Calculations on IrNi₄Sc (F4̄3m) with DFT-r2SCAN yield an absorption cross section per unit volume of a small sphere in water from 400 to 700 nm of 13 μm²/μm³ and an absorption cross section per unit volume of a small sphere in water from 700 to 1350 nm of 3.4 μm²/μm³.
With r2SCAN+U+rVV10, we obtain for MnTlLiCl₄ (P2₁/m) an energy above the convex hull of 84 meV per atom, a ρ_calc of 4.09 g/cm3 and a formation energy with SOC of -1.538 eV atom⁻¹.
With DFT-r2SCAN, we obtain for spinel Rh₄FeCuS₈ a magnetic moment of 0.00 μB/atom.
Calculations on RbCuBr6 (P-1) with r2SCAN+rVV10 yield a mean atomic volume of 29.9 Å³/atom.
With DFT-r2SCAN, we obtain for Hf2VMn3 (R-3m) an electronic density of states N(EF) with SO coupling of 0.60 per eV per atom and a cohesive energy Ec including the spin-orbit interaction of 4.59 eV atom⁻¹.
Calculations on WBiY₂O₈ (Cmmm) with DFT-r2SCAN yield a DOS at EF of 0.15 per eV per atom.
Calculations on Y4AsP2S (P2/m) with DFT-r2SCAN yield a R(450 nm) of 32 %, a R(550 nm) of 29 %, a R(633 nm) of 27 % and a R(650 nm) of 27 %.
Calculations on IrYPO (P4/nmm) with DFT-r2SCAN yield an absorption cross section per unit volume of a small sphere in water from 400 to 700 nm of 11 μm²/μm³ and an absorption cross section per unit volume of a small sphere in water from 700 to 1350 nm of 8.4 μm²/μm³.